Within r2SCAN+U, CoFeO5P (Pnma, orthorhombic) (T = 600 K) is found to have a lattice thermal conductivity κ_L in the a direction of 1.7 W/m-K, a b-axis lattice thermal conductivity of 2.7 W/m-K and a lattice part of the thermal conductivity along c of 1.8 W/m-K.

B2GaO6Sc (R-3, rhombohedral) (T = 300 K) was studied in r2SCAN meta-GGA, where its lattice thermal conductivity κ_L in the a direction equals 15 W/m-K, its b-axis lattice thermal conductivity equals 15 W/m-K and its lattice part of the thermal conductivity along c equals 13 W/m-K.

Within r2SCAN+U, NbO6V2 (P1, triclinic) (T = 600 K) is found to have a lattice thermal conductivity κ_L in the a direction of 4.9 W/m-K, a b-axis lattice thermal conductivity of 4.1 W/m-K and a lattice part of the thermal conductivity along c of 4.6 W/m-K.

HfVBr6 (P-31m) (at 600 K) was studied in r2SCAN+U+rVV10, where its lattice thermal conductivity κ_L in the a direction equals 0.29 W/m-K, its b-axis lattice thermal conductivity equals 0.29 W/m-K and its lattice part of the thermal conductivity along c equals 2.8 W/m-K.

Cr2MnO6Zn (R3, rhombohedral) (T = 300 K) was studied in r2SCAN+U, where its lattice heat conductivity equals 13 W/m-K, its monoisotopic lattice thermal conductivity equals 14 W/m-K, its lattice thermal conductivity at a crystallite size of 100 nm equals 7.0 W/m-K, its thermal diffusivity due to phonons equals 4.4 mm²/s, its constant-volume volumetric heat capacity ρc_v equals 3.09 MJ/(m³ K) and its heat-capacity-weighted anharmonic linewidth-to-frequency ratio in percent equals 0.92.

Within r2SCAN+U, Fe3O14P4Sr (P21/c, monoclinic) (T = 300 K) is found to have a lattice heat conductivity of 3.0 W/m-K, a monoisotopic lattice thermal conductivity of 3.0 W/m-K, a lattice thermal conductivity at a crystallite size of 100 nm of 2.3 W/m-K, a thermal diffusivity due to phonons of 1.3 mm²/s, a constant-volume volumetric heat capacity ρc_v of 2.32 MJ/(m³ K) and a heat-capacity-weighted anharmonic linewidth-to-frequency ratio in percent of 1.9.

BaBiO6Ru (P312, trigonal) (T = 300 K) was studied in r2SCAN meta-GGA, where its lattice thermal conductivity κ_L in the a direction equals 4.2 W/m-K, its b-axis lattice thermal conductivity equals 4.2 W/m-K and its lattice part of the thermal conductivity along c equals 2.8 W/m-K.

Within r2SCAN meta-GGA, CuSScSe (C2/m, monoclinic) (T = 300 K) is found to have a lattice thermal conductivity κ_L in the a direction of 2.9 W/m-K, a b-axis lattice thermal conductivity of 4.4 W/m-K and a lattice part of the thermal conductivity along c of 2.6 W/m-K.